Computed values

PET-MAD-S 1.6 (machine-learned potential) run on cubic FrK2As(110) [Fm-3m], d_slab = 11.7 Å finished: E_surf = 0.14 J m⁻²
r2SCAN+SOC run on monoclinic TaNbMo10 [C2/m] finished: density of electronic states g(E) within roughly 0.4 eV on either side of the Fermi level = 0.518 states/eV per atom, excess enthalpy over a mechanical mixture of P-3m1 TaMo5 and P-3m1 NbMo5 = 0.092 meV/atom